Calculated properties

Formula & Functional & Remark & Result \\
\hline
glassy silicon calcium oxynitride (Ca/(Si+Ca) = 0.15, N/(N+O) = 0.52) & r²SCAN+rVV10 & a learned potential made the glass & harmonic lattice specific heat C$_{V}$ at 100 K 0.217 J/(g K); harmonic lattice specific heat C$_{V}$ at 150 K 0.367 J/(g K); harmonic lattice specific heat C$_{V}$ at 200 K 0.498 J/(g K); harmonic lattice specific heat C$_{V}$ at 250 K 0.610 J/(g K); harmonic lattice specific heat C$_{V}$ at room temperature 0.704 J/(g K); harmonic lattice specific heat C$_{V}$ at 400 K 0.844 J/(g K) \\
glassy silicon-hydrogen (68 at.% Si and 32 at.% H, 1.885 g/cc) & r²SCAN+rVV10 & a learned potential made the glass; the alloy has partly unmixed & harmonic lattice specific heat C$_{V}$ at 100 K 0.328 J/(g K); harmonic lattice specific heat C$_{V}$ at 150 K 0.509 J/(g K); harmonic lattice specific heat C$_{V}$ at 200 K 0.658 J/(g K); harmonic lattice specific heat C$_{V}$ at 250 K 0.771 J/(g K); harmonic lattice specific heat C$_{V}$ at room temperature 0.855 J/(g K); harmonic lattice specific heat C$_{V}$ at 400 K 0.963 J/(g K) \\
amorphous Si56La36Al8 oxide & r²SCAN+rVV10 & a learned potential made the glass & harmonic lattice specific heat C$_{V}$ at 500 K 0.601 J/(g K); harmonic lattice specific heat C$_{V}$ at 600 K 0.631 J/(g K) \\
amorphous Ge50Si11Sb9S30 & r²SCAN+rVV10 & a learned potential made the glass & harmonic lattice specific heat C$_{V}$ at 500 K 0.400 J/(g K); harmonic lattice specific heat C$_{V}$ at 600 K 0.404 J/(g K) \\
amorphous Fe74Al13B13 & r²SCAN & a learned potential made the glass & harmonic lattice specific heat C$_{V}$ at 100 K 0.240 J/(g K); harmonic lattice specific heat C$_{V}$ at 150 K 0.346 J/(g K); harmonic lattice specific heat C$_{V}$ at 200 K 0.408 J/(g K); harmonic lattice specific heat C$_{V}$ at 250 K 0.446 J/(g K); harmonic lattice specific heat C$_{V}$ at room temperature 0.471 J/(g K); harmonic lattice specific heat C$_{V}$ at 400 K 0.498 J/(g K) \\
glassy carbon-hydrogen (82 at.% C and 18 at.% H, 2.378 g/cc) & r²SCAN+rVV10 & a learned potential made the glass & harmonic lattice specific heat C$_{V}$ at 100 K 0.114 J/(g K); harmonic lattice specific heat C$_{V}$ at 150 K 0.258 J/(g K); harmonic lattice specific heat C$_{V}$ at 200 K 0.429 J/(g K); harmonic lattice specific heat C$_{V}$ at 250 K 0.609 J/(g K); harmonic lattice specific heat C$_{V}$ at room temperature 0.787 J/(g K); harmonic lattice specific heat C$_{V}$ at 400 K 1.11 J/(g K) \\
amorphous Al76La16Ti8 oxide & r²SCAN+rVV10 & a learned potential made the glass & harmonic lattice specific heat C$_{V}$ at 500 K 0.760 J/(g K); harmonic lattice specific heat C$_{V}$ at 600 K 0.796 J/(g K) \\
glassy Zr$_{0.81}$Sr$_{0.19}$O$_{1.81}$ & r²SCAN+rVV10 & a learned potential made the glass & harmonic lattice specific heat C$_{V}$ at 500 K 0.529 J/(g K); harmonic lattice specific heat C$_{V}$ at 600 K 0.545 J/(g K) \\
glassy Zn$_{0.68}$W$_{0.2}$Ge$_{0.12}$O$_{1.52}$ & r²SCAN+rVV10 & a learned potential made the glass & harmonic lattice specific heat C$_{V}$ at 100 K 0.203 J/(g K); harmonic lattice specific heat C$_{V}$ at 150 K 0.283 J/(g K); harmonic lattice specific heat C$_{V}$ at 200 K 0.343 J/(g K); harmonic lattice specific heat C$_{V}$ at 250 K 0.387 J/(g K); harmonic lattice specific heat C$_{V}$ at room temperature 0.420 J/(g K); harmonic lattice specific heat C$_{V}$ at 400 K 0.464 J/(g K) \\
amorphous Co50W50 & r²SCAN & a learned potential made the glass; some cells are partly ordered & harmonic lattice specific heat C$_{V}$ at 100 K 0.129 J/(g K); harmonic lattice specific heat C$_{V}$ at 150 K 0.163 J/(g K); harmonic lattice specific heat C$_{V}$ at 200 K 0.179 J/(g K); harmonic lattice specific heat C$_{V}$ at 250 K 0.188 J/(g K); harmonic lattice specific heat C$_{V}$ at room temperature 0.193 J/(g K); harmonic lattice specific heat C$_{V}$ at 400 K 0.198 J/(g K) \\
glassy Sn$_{0.47}$Ga$_{0.22}$In$_{0.22}$W$_{0.09}$O$_{1.87}$ & r²SCAN+rVV10 & a learned potential made the glass & harmonic lattice specific heat C$_{V}$ at 500 K 0.446 J/(g K); harmonic lattice specific heat C$_{V}$ at 600 K 0.461 J/(g K) \\
non-crystalline Hf-Cu (30 at.% Cu, balance Hf) & r²SCAN & a learned potential made the glass & harmonic lattice specific heat C$_{V}$ at 500 K 0.171 J/(g K); harmonic lattice specific heat C$_{V}$ at 600 K 0.172 J/(g K) \\
glassy Ge$_{0.44}$Se$_{0.27}$Te$_{0.18}$In$_{0.11}$ & r²SCAN+rVV10 & a learned potential made the glass & harmonic lattice specific heat C$_{V}$ at 500 K 0.276 J/(g K); harmonic lattice specific heat C$_{V}$ at 600 K 0.278 J/(g K) \\
glassy Ta$_{0.6}$Zr$_{0.32}$Si$_{0.08}$O$_{2.3}$ & r²SCAN+rVV10 & a learned potential made the glass & harmonic lattice specific heat C$_{V}$ at 500 K 0.407 J/(g K); harmonic lattice specific heat C$_{V}$ at 600 K 0.423 J/(g K) \\
glassy Se$_{0.47}$Ge$_{0.21}$S$_{0.2}$Te$_{0.12}$ & r²SCAN+rVV10 & a learned potential made the glass & harmonic lattice specific heat C$_{V}$ at 500 K 0.328 J/(g K); harmonic lattice specific heat C$_{V}$ at 600 K 0.330 J/(g K) \\
glassy Te$_{0.56}$Sb$_{0.23}$Ge$_{0.21}$ & r²SCAN+rVV10 & a learned potential made the glass & harmonic lattice specific heat C$_{V}$ at 100 K 0.179 J/(g K); harmonic lattice specific heat C$_{V}$ at 150 K 0.198 J/(g K); harmonic lattice specific heat C$_{V}$ at 200 K 0.206 J/(g K); harmonic lattice specific heat C$_{V}$ at 250 K 0.210 J/(g K); harmonic lattice specific heat C$_{V}$ at room temperature 0.212 J/(g K); harmonic lattice specific heat C$_{V}$ at 400 K 0.214 J/(g K) \\
glassy Te$_{0.67}$Ge$_{0.26}$Se$_{0.07}$ & r²SCAN+rVV10 & a learned potential made the glass & harmonic lattice specific heat C$_{V}$ at 100 K 0.179 J/(g K); harmonic lattice specific heat C$_{V}$ at 150 K 0.202 J/(g K); harmonic lattice specific heat C$_{V}$ at 200 K 0.212 J/(g K); harmonic lattice specific heat C$_{V}$ at 250 K 0.217 J/(g K); harmonic lattice specific heat C$_{V}$ at room temperature 0.220 J/(g K); harmonic lattice specific heat C$_{V}$ at 400 K 0.223 J/(g K) \\
glassy Te$_{0.38}$Ge$_{0.34}$As$_{0.28}$ & r²SCAN+rVV10 & a learned potential made the glass & harmonic lattice specific heat C$_{V}$ at 500 K 0.261 J/(g K); harmonic lattice specific heat C$_{V}$ at 600 K 0.262 J/(g K) \\
glassy carbon-hydrogen (76 at.% C and 24 at.% H, 2.646 g/cc) & r²SCAN+rVV10 & a learned potential made the glass; the glass is under strong stress & harmonic lattice specific heat C$_{V}$ at 500 K 1.37 J/(g K); harmonic lattice specific heat C$_{V}$ at 600 K 1.59 J/(g K) \\
glassy S$_{0.65}$Te$_{0.27}$Ge$_{0.08}$ & r²SCAN+rVV10 & a learned potential made the glass & harmonic lattice specific heat C$_{V}$ at 500 K 0.394 J/(g K); harmonic lattice specific heat C$_{V}$ at 600 K 0.398 J/(g K) \\
glassy Si$_{0.56}$Ge$_{0.23}$Na$_{0.21}$O$_{1.69}$ & r²SCAN+rVV10 & a learned potential made the glass & harmonic lattice specific heat C$_{V}$ at 500 K 0.854 J/(g K); harmonic lattice specific heat C$_{V}$ at 600 K 0.901 J/(g K) \\
glassy Si-B-C (34 at.% B and 12 at.% C, balance Si, 2.315 g/cc) & r²SCAN+rVV10 & a learned potential made the glass & harmonic lattice specific heat C$_{V}$ at 100 K 0.275 J/(g K); harmonic lattice specific heat C$_{V}$ at 150 K 0.470 J/(g K); harmonic lattice specific heat C$_{V}$ at 200 K 0.630 J/(g K); harmonic lattice specific heat C$_{V}$ at 250 K 0.754 J/(g K); harmonic lattice specific heat C$_{V}$ at room temperature 0.848 J/(g K); harmonic lattice specific heat C$_{V}$ at 400 K 0.975 J/(g K) \\
amorphous Y93Hf7 oxide & r²SCAN+rVV10 & a learned potential made the glass & harmonic lattice specific heat C$_{V}$ at 500 K 0.485 J/(g K); harmonic lattice specific heat C$_{V}$ at 600 K 0.497 J/(g K) \\
glassy Al$_{0.5}$Y$_{0.28}$Sc$_{0.13}$La$_{0.09}$O$_{1.5}$ & r²SCAN+rVV10 & a learned potential made the glass & harmonic lattice specific heat C$_{V}$ at 500 K 0.673 J/(g K); harmonic lattice specific heat C$_{V}$ at 600 K 0.700 J/(g K) \\
glassy Si$_{0.69}$P$_{0.21}$Al$_{0.1}$O$_{2.05}$ & r²SCAN+rVV10 & a learned potential made the glass & harmonic lattice specific heat C$_{V}$ at 500 K 0.967 J/(g K); harmonic lattice specific heat C$_{V}$ at 600 K 1.03 J/(g K) \\
amorphous Si54Ca27La19 oxide & r²SCAN+rVV10 & a learned potential made the glass & harmonic lattice specific heat C$_{V}$ at 100 K 0.240 J/(g K); harmonic lattice specific heat C$_{V}$ at 150 K 0.356 J/(g K); harmonic lattice specific heat C$_{V}$ at 200 K 0.445 J/(g K); harmonic lattice specific heat C$_{V}$ at 250 K 0.515 J/(g K); harmonic lattice specific heat C$_{V}$ at room temperature 0.571 J/(g K); harmonic lattice specific heat C$_{V}$ at 400 K 0.650 J/(g K) \\
amorphous Bi50Pb36Zr14 oxide & r²SCAN+rVV10 & a learned potential made the glass; the cells have voids & harmonic lattice specific heat C$_{V}$ at 100 K 0.133 J/(g K); harmonic lattice specific heat C$_{V}$ at 150 K 0.174 J/(g K); harmonic lattice specific heat C$_{V}$ at 200 K 0.203 J/(g K); harmonic lattice specific heat C$_{V}$ at 250 K 0.222 J/(g K); harmonic lattice specific heat C$_{V}$ at room temperature 0.236 J/(g K); harmonic lattice specific heat C$_{V}$ at 400 K 0.252 J/(g K) \\
glassy zirconium aluminum hafnium yttrium oxynitride (Al/(Zr+Al+Hf+Y) = 0.31, Hf/(Zr+Al+Hf+Y) = 0.11, Y/(Zr+Al+Hf+Y) = 0.11, N/(N+O) = 0.12) & r²SCAN+rVV10 & a learned potential made the glass & harmonic lattice specific heat C$_{V}$ at 100 K 0.168 J/(g K); harmonic lattice specific heat C$_{V}$ at 150 K 0.267 J/(g K); harmonic lattice specific heat C$_{V}$ at 200 K 0.349 J/(g K); harmonic lattice specific heat C$_{V}$ at 250 K 0.410 J/(g K); harmonic lattice specific heat C$_{V}$ at room temperature 0.456 J/(g K); harmonic lattice specific heat C$_{V}$ at 400 K 0.516 J/(g K) \\
glassy Si$_{0.59}$Sr$_{0.33}$Ca$_{0.08}$O$_{1.59}$ & r²SCAN+rVV10 & a learned potential made the glass & harmonic lattice specific heat C$_{V}$ at 500 K 0.725 J/(g K); harmonic lattice specific heat C$_{V}$ at 600 K 0.761 J/(g K) \\
glassy Al$_{0.65}$Ti$_{0.19}$Sr$_{0.16}$O$_{1.52}$ & r²SCAN+rVV10 & a learned potential made the glass & harmonic lattice specific heat C$_{V}$ at 500 K 0.825 J/(g K); harmonic lattice specific heat C$_{V}$ at 600 K 0.863 J/(g K) \\
glassy silicon-hydrogen (95 at.% Si and 5 at.% H, 2.404 g/cc) & r²SCAN+rVV10 & a learned potential made the glass & harmonic lattice specific heat C$_{V}$ at 100 K 0.298 J/(g K); harmonic lattice specific heat C$_{V}$ at 150 K 0.460 J/(g K); harmonic lattice specific heat C$_{V}$ at 200 K 0.584 J/(g K); harmonic lattice specific heat C$_{V}$ at 250 K 0.671 J/(g K); harmonic lattice specific heat C$_{V}$ at room temperature 0.731 J/(g K); harmonic lattice specific heat C$_{V}$ at 400 K 0.803 J/(g K) \\
non-crystalline Cu-Hf (10 at.% Hf, balance Cu) & r²SCAN & a learned potential made the glass; some cells are partly ordered & harmonic lattice specific heat C$_{V}$ at 500 K 0.326 J/(g K); harmonic lattice specific heat C$_{V}$ at 600 K 0.328 J/(g K) \\